Hf3Zr3AuSb2 [P-62m, hexagonal] was studied in r2SCAN, where its theoretical energy gap equals 0.00 eV.